Computed values

We ran binary-encounter-Bethe (BEB) theory on Hartree-Fock orbitals with an ωB97M-V threshold on gaseous BMe(PH3) (name: methyl(phosphine)boron) (remark: not checked against measurements; a ground state's spin is unsure) and found that its total electron-impact ionization cross section at 8 eV is 0.338 Å², its total electron-impact ionization cross section at 10 eV is 1.08 Å², its total electron-impact ionization cross section at 12 eV is 1.70 Å², its total electron-impact ionization cross section at 15 eV is 2.64 Å², its total electron-impact ionization cross section at 20 eV is 4.98 Å² and its total electron-impact ionization cross section at 30 eV is 8.05 Å².
When gaseous HiPr-amd (name: N,N'-diisopropylacetamidine) is calculated with binary-encounter-Bethe (BEB) theory on Hartree-Fock orbitals with an ωB97M-V threshold (remark: not checked against measurements), the total electron-impact ionization cross section at 8 eV is 0.00574 Å², the total electron-impact ionization cross section at 10 eV is 0.373 Å², the total electron-impact ionization cross section at 12 eV is 0.908 Å², the total electron-impact ionization cross section at 15 eV is 2.66 Å², the total electron-impact ionization cross section at 20 eV is 7.82 Å² and the total electron-impact ionization cross section at 30 eV is 15.9 Å².
We ran binary-encounter-Bethe (BEB) theory on Hartree-Fock orbitals with an ωB97M-V threshold on gaseous SnMe(NH2)2 (name: diamido(methyl)tin) (remark: not checked against measurements) and found that its total electron-impact ionization cross section at 8 eV is 0.132 Å², its total electron-impact ionization cross section at 10 eV is 0.484 Å², its total electron-impact ionization cross section at 12 eV is 1.09 Å², its total electron-impact ionization cross section at 15 eV is 2.41 Å², its total electron-impact ionization cross section at 20 eV is 5.10 Å² and its total electron-impact ionization cross section at 30 eV is 8.81 Å².
We ran binary-encounter-Bethe (BEB) theory on Hartree-Fock orbitals with an ωB97M-V threshold on gaseous Ru(EtCp) (name: (ethylcyclopentadienyl)ruthenium) (remark: not checked against measurements; Hartree-Fock's electronic state may differ from DFT's) and found that its total electron-impact ionization cross section at 8 eV is 0.528 Å², its total electron-impact ionization cross section at 10 eV is 1.48 Å², its total electron-impact ionization cross section at 12 eV is 2.91 Å², its total electron-impact ionization cross section at 15 eV is 5.40 Å², its total electron-impact ionization cross section at 20 eV is 10.1 Å² and its total electron-impact ionization cross section at 30 eV is 16.8 Å².
We ran binary-encounter-Bethe (BEB) theory on Hartree-Fock orbitals with an ωB97M-V threshold on gaseous SiMe2(nBu) (name: butyldimethylsilicon) (remark: not checked against measurements) and found that its total electron-impact ionization cross section at 8 eV is 0.254 Å², its total electron-impact ionization cross section at 10 eV is 0.690 Å², its total electron-impact ionization cross section at 12 eV is 1.17 Å², its total electron-impact ionization cross section at 15 eV is 2.83 Å², its total electron-impact ionization cross section at 20 eV is 7.41 Å² and its total electron-impact ionization cross section at 30 eV is 14.0 Å².
We ran binary-encounter-Bethe (BEB) theory on Hartree-Fock orbitals with an ωB97M-V threshold on gaseous GaH2(NH3) (name: amminedihydridogallium) (remark: not checked against measurements) and found that its total electron-impact ionization cross section at 8 eV is 0.390 Å², its total electron-impact ionization cross section at 10 eV is 0.882 Å², its total electron-impact ionization cross section at 12 eV is 1.48 Å², its total electron-impact ionization cross section at 15 eV is 2.49 Å², its total electron-impact ionization cross section at 20 eV is 3.92 Å² and its total electron-impact ionization cross section at 30 eV is 5.88 Å².
We ran binary-encounter-Bethe (BEB) theory on Hartree-Fock orbitals with an ωB97M-V threshold on gaseous W(CO)4(OH2) (name: aquatetracarbonyltungsten) (remark: not checked against measurements; Hartree-Fock's electronic state may differ from DFT's) and found that its total electron-impact ionization cross section at 8 eV is 0.155 Å², its total electron-impact ionization cross section at 10 eV is 1.36 Å², its total electron-impact ionization cross section at 12 eV is 2.51 Å², its total electron-impact ionization cross section at 15 eV is 3.89 Å², its total electron-impact ionization cross section at 20 eV is 6.73 Å² and its total electron-impact ionization cross section at 30 eV is 12.2 Å².
When gaseous Si(NMe2)2 (name: bis(dimethylamido)silicon) is calculated with binary-encounter-Bethe (BEB) theory on Hartree-Fock orbitals with an ωB97M-V threshold (remark: not checked against measurements), the total electron-impact ionization cross section at 8 eV is 0.0584 Å², the total electron-impact ionization cross section at 10 eV is 0.690 Å², the total electron-impact ionization cross section at 12 eV is 1.68 Å², the total electron-impact ionization cross section at 15 eV is 3.28 Å², the total electron-impact ionization cross section at 20 eV is 7.14 Å² and the total electron-impact ionization cross section at 30 eV is 13.0 Å².
We ran binary-encounter-Bethe (BEB) theory on Hartree-Fock orbitals with an ωB97M-V threshold on gaseous Mo(NtBu)2H (name: bis(tert-butylimido)hydridomolybdenum) (remark: not checked against measurements; Hartree-Fock's electronic state may differ from DFT's) and found that its total electron-impact ionization cross section at 8 eV is 0.133 Å², its total electron-impact ionization cross section at 10 eV is 0.503 Å², its total electron-impact ionization cross section at 12 eV is 1.21 Å², its total electron-impact ionization cross section at 15 eV is 3.60 Å², its total electron-impact ionization cross section at 20 eV is 9.98 Å² and its total electron-impact ionization cross section at 30 eV is 19.5 Å².
We ran binary-encounter-Bethe (BEB) theory on Hartree-Fock orbitals with an ωB97M-V threshold on gaseous WF(OH) (name: fluoro(hydroxo)tungsten) (remark: not checked against measurements; Hartree-Fock's electronic state may differ from DFT's; a ground state's spin is unsure) and found that its total electron-impact ionization cross section at 8 eV is 0.0105 Å², its total electron-impact ionization cross section at 10 eV is 0.380 Å², its total electron-impact ionization cross section at 12 eV is 0.920 Å², its total electron-impact ionization cross section at 15 eV is 1.73 Å², its total electron-impact ionization cross section at 20 eV is 3.14 Å² and its total electron-impact ionization cross section at 30 eV is 5.27 Å².
When gaseous SiI3 (name: triiodosilyl radical) is calculated with binary-encounter-Bethe (BEB) theory on Hartree-Fock orbitals with an ωB97M-V threshold (remark: not checked against measurements), the total electron-impact ionization cross section at 8 eV is 0.00154 Å², the total electron-impact ionization cross section at 10 eV is 0.350 Å², the total electron-impact ionization cross section at 12 eV is 1.98 Å², the total electron-impact ionization cross section at 15 eV is 5.59 Å², the total electron-impact ionization cross section at 20 eV is 10.5 Å² and the total electron-impact ionization cross section at 30 eV is 15.7 Å².
We ran binary-encounter-Bethe (BEB) theory on Hartree-Fock orbitals with an ωB97M-V threshold on gaseous MoO(Me-amd)2 (name: bis(N,N'-dimethylacetamidinato)oxomolybdenum) (remark: not checked against measurements; Hartree-Fock's electronic state may differ from DFT's) and found that its total electron-impact ionization cross section at 8 eV is 0.625 Å², its total electron-impact ionization cross section at 10 eV is 1.46 Å², its total electron-impact ionization cross section at 12 eV is 2.54 Å², its total electron-impact ionization cross section at 15 eV is 5.17 Å², its total electron-impact ionization cross section at 20 eV is 11.7 Å² and its total electron-impact ionization cross section at 30 eV is 22.2 Å².
When gaseous ZrCl(OMe) (name: chloro(methoxo)zirconium) is calculated with binary-encounter-Bethe (BEB) theory on Hartree-Fock orbitals with an ωB97M-V threshold (remark: not checked against measurements; its ionization threshold is unsure; Hartree-Fock's electronic state may differ from DFT's; a ground state's spin is unsure), the total electron-impact ionization cross section at 8 eV is 0.340 Å², the total electron-impact ionization cross section at 10 eV is 0.910 Å², the total electron-impact ionization cross section at 12 eV is 1.45 Å², the total electron-impact ionization cross section at 15 eV is 3.10 Å², the total electron-impact ionization cross section at 20 eV is 5.76 Å² and the total electron-impact ionization cross section at 30 eV is 9.22 Å².
When gaseous HfMeCl (name: chloro(methyl)hafnium) is calculated with binary-encounter-Bethe (BEB) theory on Hartree-Fock orbitals with an ωB97M-V threshold (remark: not checked against measurements; Hartree-Fock's electronic state may differ from DFT's), the total electron-impact ionization cross section at 8 eV is 0.242 Å², the total electron-impact ionization cross section at 10 eV is 0.974 Å², the total electron-impact ionization cross section at 12 eV is 1.69 Å², the total electron-impact ionization cross section at 15 eV is 3.21 Å², the total electron-impact ionization cross section at 20 eV is 6.00 Å² and the total electron-impact ionization cross section at 30 eV is 9.18 Å².
When gaseous Co(acac) (name: (acetylacetonato)cobalt) is calculated with binary-encounter-Bethe (BEB) theory on Hartree-Fock orbitals with an ωB97M-V threshold (remark: not checked against measurements; Hartree-Fock's electronic state may differ from DFT's), the total electron-impact ionization cross section at 8 eV is 0.328 Å², the total electron-impact ionization cross section at 10 eV is 0.866 Å², the total electron-impact ionization cross section at 12 eV is 1.53 Å², the total electron-impact ionization cross section at 15 eV is 2.58 Å², the total electron-impact ionization cross section at 20 eV is 5.28 Å² and the total electron-impact ionization cross section at 30 eV is 9.92 Å².
When gaseous CuCp(py) (name: (cyclopentadienyl)(pyridine)copper) is calculated with binary-encounter-Bethe (BEB) theory on Hartree-Fock orbitals with an ωB97M-V threshold (remark: not checked against measurements; its ionization threshold is unsure; Hartree-Fock's electronic state may differ from DFT's), the total electron-impact ionization cross section at 8 eV is 0.759 Å², the total electron-impact ionization cross section at 10 eV is 1.81 Å², the total electron-impact ionization cross section at 12 eV is 2.97 Å², the total electron-impact ionization cross section at 15 eV is 5.25 Å², the total electron-impact ionization cross section at 20 eV is 9.71 Å² and the total electron-impact ionization cross section at 30 eV is 17.1 Å².
We ran binary-encounter-Bethe (BEB) theory on Hartree-Fock orbitals with an ωB97M-V threshold on gaseous Al(NEt2)3 (name: tris(diethylamido)aluminium) (remark: not checked against measurements) and found that its total electron-impact ionization cross section at 8 eV is 0.0789 Å², its total electron-impact ionization cross section at 10 eV is 0.723 Å², its total electron-impact ionization cross section at 12 eV is 1.69 Å², its total electron-impact ionization cross section at 15 eV is 4.84 Å², its total electron-impact ionization cross section at 20 eV is 13.6 Å² and its total electron-impact ionization cross section at 30 eV is 27.0 Å².
When gaseous Zr(OtBu)2 (name: bis(tert-butoxo)zirconium) is calculated with binary-encounter-Bethe (BEB) theory on Hartree-Fock orbitals with an ωB97M-V threshold (remark: not checked against measurements; Hartree-Fock's electronic state may differ from DFT's; spin-contaminated), the total electron-impact ionization cross section at 8 eV is 1.04 Å², the total electron-impact ionization cross section at 10 eV is 1.99 Å², the total electron-impact ionization cross section at 12 eV is 2.75 Å², the total electron-impact ionization cross section at 15 eV is 4.80 Å², the total electron-impact ionization cross section at 20 eV is 10.5 Å² and the total electron-impact ionization cross section at 30 eV is 19.1 Å².
We ran binary-encounter-Bethe (BEB) theory on Hartree-Fock orbitals with an ωB97M-V threshold on gaseous Si(NH3) (name: amminesilicon) (remark: not checked against measurements) and found that its total electron-impact ionization cross section at 8 eV is 1.21 Å², its total electron-impact ionization cross section at 10 eV is 2.50 Å², its total electron-impact ionization cross section at 12 eV is 3.65 Å², its total electron-impact ionization cross section at 15 eV is 4.98 Å², its total electron-impact ionization cross section at 20 eV is 6.41 Å² and its total electron-impact ionization cross section at 30 eV is 8.06 Å².
We ran binary-encounter-Bethe (BEB) theory on Hartree-Fock orbitals with an ωB97M-V threshold on gaseous Ni(CO)2(thf) (name: dicarbonyl(tetrahydrofuran)nickel) (remark: not checked against measurements; its ionization threshold is unsure; Hartree-Fock's electronic state may differ from DFT's) and found that its total electron-impact ionization cross section at 8 eV is 0.116 Å², its total electron-impact ionization cross section at 10 eV is 0.324 Å², its total electron-impact ionization cross section at 12 eV is 0.674 Å², its total electron-impact ionization cross section at 15 eV is 1.57 Å², its total electron-impact ionization cross section at 20 eV is 4.60 Å² and its total electron-impact ionization cross section at 30 eV is 10.6 Å².
When gaseous HfH2 (name: hafnium dihydride) is calculated with binary-encounter-Bethe (BEB) theory on Hartree-Fock orbitals with an ωB97M-V threshold (remark: not checked against measurements; Hartree-Fock's electronic state may differ from DFT's; spin-contaminated), the total electron-impact ionization cross section at 8 eV is 0.241 Å², the total electron-impact ionization cross section at 10 eV is 0.951 Å², the total electron-impact ionization cross section at 12 eV is 1.73 Å², the total electron-impact ionization cross section at 15 eV is 3.14 Å², the total electron-impact ionization cross section at 20 eV is 4.84 Å² and the total electron-impact ionization cross section at 30 eV is 6.43 Å².
We ran binary-encounter-Bethe (BEB) theory on Hartree-Fock orbitals with an ωB97M-V threshold on gaseous Mo(iPrCp)H2 (name: dihydrido(isopropylcyclopentadienyl)molybdenum) (remark: not checked against measurements; Hartree-Fock's electronic state may differ from DFT's) and found that its total electron-impact ionization cross section at 8 eV is 0.0588 Å², its total electron-impact ionization cross section at 10 eV is 0.491 Å², its total electron-impact ionization cross section at 12 eV is 1.63 Å², its total electron-impact ionization cross section at 15 eV is 4.04 Å², its total electron-impact ionization cross section at 20 eV is 9.11 Å² and its total electron-impact ionization cross section at 30 eV is 16.5 Å².
We ran binary-encounter-Bethe (BEB) theory on Hartree-Fock orbitals with an ωB97M-V threshold on gaseous InMe(nBu) (name: butyl(methyl)indium) (remark: not checked against measurements) and found that its total electron-impact ionization cross section at 8 eV is 0.339 Å², its total electron-impact ionization cross section at 10 eV is 0.910 Å², its total electron-impact ionization cross section at 12 eV is 1.60 Å², its total electron-impact ionization cross section at 15 eV is 3.29 Å², its total electron-impact ionization cross section at 20 eV is 7.21 Å² and its total electron-impact ionization cross section at 30 eV is 12.7 Å².
We ran binary-encounter-Bethe (BEB) theory on Hartree-Fock orbitals with an ωB97M-V threshold on gaseous Rh(MeCp)(C4H6) (name: (butadiene)(methylcyclopentadienyl)rhodium) (remark: not checked against measurements; Hartree-Fock's electronic state may differ from DFT's) and found that its total electron-impact ionization cross section at 8 eV is 0.220 Å², its total electron-impact ionization cross section at 10 eV is 1.06 Å², its total electron-impact ionization cross section at 12 eV is 2.34 Å², its total electron-impact ionization cross section at 15 eV is 5.02 Å², its total electron-impact ionization cross section at 20 eV is 10.7 Å² and its total electron-impact ionization cross section at 30 eV is 19.4 Å².